Computed values

crystal; case; theory; remark; result
Si vacancy near the SiO2/4H-SiC(11-20) interface; 3-C, 1-O bonded site in 4H-SiC, 0.7 Å from interface 1; hybrid DFT (HSE06); "one site in one model; the defect moves or rebonds away from this site; this method missed its lab check"; isotropic C-13 hyperfine coupling of the atom with the most spin (charge state +1) 111.1 MHz
substitutional C on the Si site near the Al2O3/4H-SiC(0001) interface; 4H-SiC(0001) Si face against Al2O3, interface 1, 3.4 Å into the 4H-SiC, 4 C nearest neighbours; hybrid DFT (HSE06); "one site in one model; this method missed its lab check"; isotropic C-13 hyperfine coupling of the atom with the most spin (charge state -1) 128.8 MHz
C_3≡C• near the diamond(111) interface with SiO2; 0.9 Å into the diamond from interface 1; hybrid DFT (HSE06); "one site in one model; this method missed its lab check"; isotropic C-13 hyperfine coupling of the atom with the most spin (charge state 0) 222.5 MHz